{"formula": "hydroxylated α-Al2O3(0001) (15.3 bridging OH per nm²) with adsorbed Fe(CO)5", "case": "associative (non-dissociative) adsorption at 0.73 nm⁻²", "xc": "r2SCAN+rVV10", "Q_Bader(adsorbate), net [e]": 0.00, "E_vac(after adsorption) − E_vac(before adsorption) [eV]": 0.19}
{"formula": "amorphous SiO2 surface with an OH density of 4.1 nm⁻²", "case": "reaction [CH3O3S]* + HfCl4 → Cl* + [CH3O3S]HfCl3 at a full inhibitor layer of methanesulfonic acid (bound by MeSO3H + OH* → CH3SO3* + H2O; 3.4 per nm²), less one molecule per cell,, slab cell with a surface area of 1.45 nm²", "xc": "r2SCAN+rVV10", "remark": "not checked against measurements; one patch of a glass that a learned potential made; the separated products may be too high; the slab has a lower form", "ΔE, separated reactants → separated products [eV]": 0.27}